{"compound": "In3Pd2Y3", "space_group": "P-62m, #189", "system": "-1.6% (0001) biaxial strain", "method": "rMS-RPBEl", "remark": "doubtful", "energy relative to the unstrained cell [meV/atom]": 4.060}
{"compound": "Si5C", "space_group": "P2/m, #10", "system": "-2.25% (001) biaxial strain", "method": "PET-OMAD-S (machine-learned potential)", "energy relative to the unstrained cell [meV/atom]": 12.34, "mean in-plane stress, positive in tension [GPa]": -5.552}
{"compound": "ordered In0.5Ga0.5As", "space_group": "P3m1, #156", "system": "+1.6% (10-10) biaxial strain", "method": "r2SCAN", "energy relative to the unstrained cell [meV/atom]": 4.832, "mean in-plane stress, positive in tension [GPa]": 1.875}
{"compound": "stannite Cu2HgSnSe4", "space_group": "I-42m", "system": "+2% biaxial strain in the (001) plane", "method": "PBEsol", "energy relative to the unstrained cell [meV/atom]": 3.326, "mean in-plane stress, positive in tension [GPa]": 1.102}
{"compound": "tetragonal RhTi", "system": "+1% (001) biaxial strain", "method": "CHGNet 0.3.0 (machine-learned potential)", "energy relative to the unstrained cell [meV/atom]": 0.476, "mean in-plane stress, positive in tension [GPa]": 0.433}
{"compound": "BiScPb2O6", "space_group": "R-3, #148", "system": "+1.5% uniaxial strain parallel to [0001]", "method": "PBEsol", "energy relative to the unstrained cell [meV/atom]": 1.067, "uniaxial stress, positive in tension [GPa]": 1.738}
{"compound": "ordered ZnGa1.5Al0.5O4", "space_group": "R-3m, #166", "system": "shear strain of +3.6% between the [1-100] and [0001] directions", "method": "PBEsol", "energy relative to the unstrained cell [meV/atom]": 3.227, "shear stress [GPa]": 2.811}
{"compound": "Sc4La2As2S", "space_group": "Cm, #8", "system": "-1.6% (001) biaxial strain", "method": "r2SCAN", "energy relative to the unstrained cell [meV/atom]": 4.290, "mean in-plane stress, positive in tension [GPa]": -1.753}
{"compound": "MnLaSiN", "space_group": "P4/nmm, #129", "system": "-2.4% uniaxial strain parallel to [001]", "method": "LDA", "energy relative to the unstrained cell [meV/atom]": 6.871, "uniaxial stress, positive in tension [GPa]": -6.167}
{"compound": "SnGe4Si7", "space_group": "Cm, #8", "system": "-2% (010) biaxial strain", "method": "GFN1-xTB (tight binding)", "energy relative to the unstrained cell [meV/atom]": 8.752, "mean in-plane stress, positive in tension [GPa]": -2.904}
{"compound": "Mo2SSe3", "space_group": "P3m1", "system": "-3% biaxial strain in the (0001) plane", "method": "PET-OMat-S+D3(BJ) (machine-learned potential)", "energy relative to the unstrained cell [meV/atom]": 25.29, "mean in-plane stress, positive in tension [GPa]": -7.359}
{"compound": "HgPb5S6", "space_group": "C2/m, #12", "system": "(001) plane strained biaxially by +1.6%, remaining dimensions unchanged", "method": "PET-MAD-S 1.6 (machine-learned potential)", "energy relative to the unstrained cell [meV/atom]": 4.736, "mean in-plane stress, positive in tension [GPa]": 1.754}
{"compound": "SiO2", "space_group": "P6222, #180", "system": "-0.8% uniaxial strain parallel to [0001]", "method": "PBEsol", "energy relative to the unstrained cell [meV/atom]": 0.270, "uniaxial stress, positive in tension [GPa]": -0.778}
{"compound": "HfSiO4", "space_group": "I41/amd, #141", "system": "under uniaxial strain of +1% in the [001] direction, other dimensions fixed", "method": "r2SCAN", "energy relative to the unstrained cell [meV/atom]": 1.428, "uniaxial stress, positive in tension [GPa]": 4.862}
{"compound": "Ga6P2AsSb3", "space_group": "P3m1, #156", "system": "+2% (0001) biaxial strain", "method": "PET-MAD-S 1.6 (machine-learned potential)", "energy relative to the unstrained cell [meV/atom]": 7.802, "mean in-plane stress, positive in tension [GPa]": 2.440}
{"compound": "ZrSnSi2O8", "space_group": "I-4", "system": "+3% biaxial strain in the (001) plane", "method": "SevenNet-0 (machine-learned potential)", "energy relative to the unstrained cell [meV/atom]": 21.20, "mean in-plane stress, positive in tension [GPa]": 10.69}
{"compound": "BaTi2O5", "space_group": "Pnma", "system": "+1.6% uniaxial strain along [010], other dimensions held", "method": "rigid-ion Morse (force field)", "energy relative to the unstrained cell [meV/atom]": 2.171, "uniaxial stress, positive in tension [GPa]": 3.042}
{"compound": "AlGaIn4As6", "space_group": "Cm, #8", "system": "(001) plane strained biaxially by +1.6%, remaining dimensions unchanged", "method": "PBEsol", "energy relative to the unstrained cell [meV/atom]": 5.655, "mean in-plane stress, positive in tension [GPa]": 2.131}
{"compound": "TaLaBa2O6", "space_group": "R-3, #148", "system": "-0.75% uniaxial strain parallel to [1-100]", "method": "BEEF-vdW", "energy relative to the unstrained cell [meV/atom]": -0.422, "uniaxial stress, positive in tension [GPa]": 0.138}
{"compound": "TlHf2C MAX phase", "system": "+3% uniaxial strain parallel to [0001]", "method": "PET-OMAD-S (machine-learned potential)", "energy relative to the unstrained cell [meV/atom]": 9.190, "uniaxial stress, positive in tension [GPa]": 5.543}
{"compound": "ZnAg4Sc5", "space_group": "P4/mmm, #123", "system": "-3% uniaxial strain parallel to [110]", "method": "HSE06", "remark": "doubtful", "energy relative to the unstrained cell [meV/atom]": 4.893}
{"compound": "ordered AlAs0.75Sb0.25", "space_group": "R3m, #160", "system": "-2% uniaxial strain parallel to [0001]", "method": "GFN1-xTB (tight binding)", "energy relative to the unstrained cell [meV/atom]": 2.599, "uniaxial stress, positive in tension [GPa]": -1.829}
{"compound": "Pb7SSe4Te2", "space_group": "R-3m, #166", "system": "+1.6% uniaxial strain parallel to [11-20]", "method": "GFN1-xTB (tight binding)", "energy relative to the unstrained cell [meV/atom]": 1.325, "uniaxial stress, positive in tension [GPa]": 1.009}
{"compound": "AgSbSe", "space_group": "Pnma, #62", "system": "+0.8% uniaxial strain parallel to [001]", "method": "PBEsol", "energy relative to the unstrained cell [meV/atom]": 0.137, "uniaxial stress, positive in tension [GPa]": 0.199}